Simulation summary

Crystal; Space group; Case; expt.; Method; Result
ZnMgLi2N2(11-20) surface; R3m, #160; 3.5 Å film; -; r2SCAN; calculated band-gap energy 1.00 eV
Ta2Ba4O9; P63/m, #176; bismuth incorporated on the barium sublattice (Bi_Ba) (site 3 of 3), 1 in 8; -; r2SCAN; "total magnetic moment per cell 1 μB; highest spin moment of any atom 0.406 μB"
IrNbMg2(110) surface; F-43m, #216; 9.0 Å film; -; r2SCAN; γ_surf 1.74 J/m^2
Ru3W(100) surface; I4/mmm, #139; 9.5 Å film; -; PBEsol; γ_surf 3.46 J/m^2
Ru6WV; P-6m2, #187; neutral vanadium antisite on the ruthenium site (site 1 of 2), 24-atom cell; -; PBEsol; density of states within about 0.4 eV of the Fermi energy 1.054 states/eV per atom
U2Ir2In; P4/mbm; -; -; PBEsol; "density of states within about 0.4 eV of the Fermi energy 2.257 states/eV per atom; spin polarisation near the Fermi level 23.43 %; highest spin moment of any atom 0.445 μB"
SnGe7Se3Te5; Pm; P substituting for Te (site 2 of 5), 1 in 10; -; r2SCAN; "a 8.824 Å; lattice constant b 4.052 Å; cell length c 12.35 Å; average distance from the dopant site to its 6 nearest neighbors 2.826 Å; per-atom volume change ΔV/V_0 -3.223 %"
AgCl(11-20) surface; R3m, #160; 8.4 Å film; bulk AgCl (rock-salt, Fm-3m): band gap = 3.2 eV (300 K, indirect); HSE06; calculated band-gap energy 3.01 eV